Computed values

Formula, Symmetry, Functional, Largest longitudinal e [C/m²], Largest longitudinal d [pC/N], Largest shear d [pC/N], Size of hydrostatic d [pC/N], Largest longitudinal g [mV m/N], Largest thickness coupling k2 [%]
Al₂TeS₂, I4₁md, r2SCAN+rVV10 and r2SCAN, 0.12, 3.4, 5.4, 1.4, 56.8, 0.4
Ag₂MgTiSe₄, I-4, r2SCAN+rVV10 and r2SCAN, 0.27, 12.6, 25.6, 0.0, 127, 1.1
PbTeO₃, P4₁, r²SCAN, 0.16, 6.8, 15.1, 8.6, 26.6, 0.2
La₃Si₆N₁₁, P4bm, r²SCAN, 1.69, 6.4, 5.9, 5.6, 52.2, 8.5